First-principles data

| compound | symmetry | theory | net magnetization [T] | spin polarization P at the Fermi energy [%] |
|---|---|---|---|---|
| CrAu8Ga2 | C2/m | DFT (r2SCAN) | 0.25 | 16 |
| Ca2LaNi9 | R-3m | DFT (r2SCAN) | 0.16 | -44 |